{"compound": "ordered In0.5Ga0.25Al0.25As", "space_group": "Amm2", "method": "r²SCAN", "volume [Å^3/atom]": 25.5}
{"compound": "L12 NbIr3", "system": "molybdenum on the iridium site (Mo_Ir), on 1 of 24 sublattice sites", "method": "r²SCAN", "DOS within ~0.4 eV of E_F [states/eV per atom]": 0.439}
{"compound": "ZnGaInO₄", "space_group": "R3m, rhombohedral", "system": "erbium substitutional on indium, 1/4 substitution", "method": "r²SCAN", "total spin magnetic moment of the cell [μB]": 3, "largest atomic spin magnetic moment [μB]": 2.947}
{"compound": "Ta4WMo5", "space_group": "P4/mmm", "method": "r2SCAN+SOC", "remark": "doubtful: it includes the strain energy of another functional's geometry", "ΔH_f [eV per atom]": -0.18}
{"compound": "Ca2Cu4Si3P", "space_group": "P4mm", "system": "neutral vacant copper site (Va_Cu) (next to 2 P and 2 Si), supercell of 30 atoms", "method": "r2SCAN+D3(BJ)", "DOS within ~0.4 eV of E_F [states/eV per atom]": 0.266}
{"compound": "intermetallic PtAg2Hg2Cu3", "space_group": "Pmmm", "method": "PBEsol", "bulk modulus B [GPa]": 142}
{"compound": "CoZnSnO4 (cobalt zinc tin oxide)", "space_group": "Imma", "system": "neutral vacant cobalt site (Va_Co), supercell of 28 atoms", "method": "r²SCAN", "total spin magnetic moment of the cell [μB]": 11, "largest atomic spin magnetic moment [μB]": 3.053}
{"compound": "ordered Zn0.6Cd0.2Hg0.2Se0.2Te0.8", "space_group": "Pm", "method": "LDA", "remark": "doubtful: it includes the strain energy of another functional's geometry", "mixing energy relative to Cd4HgSeTe4 and Zn4HgSeTe4 in the R3m structure [meV per atom]": 12.47}
{"compound": "B2 VRu", "space_group": "Pm-3m", "system": "Sb substituting for Ru, 1 in 16", "method": "SevenNet-0 (machine-learned potential)", "energy of substitution [eV]": 0.99}
{"compound": "Sr2Ag4GaSn3", "space_group": "C222", "system": "In substituting for Sn (4-fold site), 1 in 9", "method": "PBEsol", "energy of substitution [eV]": 0.18}
{"compound": "Ag2Al", "space_group": "C2/c", "system": "(001) surface, 4.6 Å film", "method": "r2SCAN+SOC", "remark": "doubtful", "DOS within ~0.2 eV of E_F [states/eV per atom]": 0.371}
{"compound": "LaRuSi2 (lanthanum ruthenium silicide)", "space_group": "P21/m", "system": "(010)-oriented surface, 10.2 Å thick film", "method": "PBEsol", "workfunction [eV]": 3.74}
{"compound": "CdHg3SeTe3", "space_group": "Amm2", "system": "neutral Hg-on-Se antisite, 32-atom cell, from the pure elements", "method": "HSE06", "remark": "doubtful: it includes the strain energy of another functional's geometry", "formation enthalpy [eV]": 1.94}
{"compound": "intermetallic Hf6RuGa2", "space_group": "P-62m", "system": "neutral vacant gallium site (Va_Ga), supercell of 27 atoms", "method": "HSE06", "DOS within ~0.4 eV of E_F [states/eV per atom]": 0.754}
{"compound": "Ta2NbV3Ge4 (tantalum niobium vanadium germanide)", "space_group": "Amm2", "method": "PET-OMAD-S (machine-learned potential)", "highest zone-center phonon frequency of the computed cell [cm-1]": 310.6, "mixing energy relative to TaNb2Ge2 and TaV2Ge2 in the P4/mbm structure [meV per atom]": 11.85}
{"compound": "ordered In0.2Ga0.8As0.8Sb0.2", "space_group": "Cm", "method": "HISS", "calculated minimum direct band gap [eV]": 1.038}
{"compound": "intermetallic Pt3Cu5", "space_group": "Cmmm", "system": "neutral copper antisite on the platinum site (Cu_Pt) (next to 10 Cu and 2 Pt), supercell of 32 atoms", "method": "PBEsol", "DOS within ~0.4 eV of E_F [states/eV per atom]": 0.650}
{"compound": "CaVF4", "space_group": "I41md", "system": "Br substituting for F (next to 1 Ca and 2 V), 1 in 16", "method": "MVS", "total spin magnetic moment of the cell [μB]": 11.99, "largest atomic spin magnetic moment [μB]": 2.755}
{"compound": "ordered Hg0.75Zn0.25Se0.5Te0.5", "space_group": "R3m", "system": "(11-20)-oriented surface, 11.0 Å thick film", "method": "GAM", "electron affinity χ [eV]": 4.40}
{"compound": "ordered Cd0.5Hg0.5S", "space_group": "Pna21", "system": "phosphorus on the sulfur site (P_S) (site 2 of 2), on 1 of 16 sublattice sites", "method": "PBEsol", "energy of substitution [eV]": 1.84}
{"compound": "intermetallic La2AgCu", "system": "(110)-oriented film, ~8 Å thick, outermost Ag replaced by Au", "method": "optB88-vdW", "remark": "doubtful", "DOS within ~0.2 eV of E_F [states/eV per atom]": 1.123}
{"compound": "LaCu2Zn2", "space_group": "I4/mmm", "method": "PBEsol", "DOS within ~0.4 eV of E_F [states/eV per atom]": 0.645}
{"compound": "CuO (copper oxide)", "space_group": "P42/mmc", "system": "lead on the copper site (Pb_Cu), Pb doping level: 25%", "method": "r2SCAN+SOC", "DOS within ~0.4 eV of E_F [states/eV per atom]": 0.415}
{"compound": "ordered LaAl0.5Ga0.5", "space_group": "Cmcm", "method": "r²SCAN", "volume [Å^3/atom]": 25.8}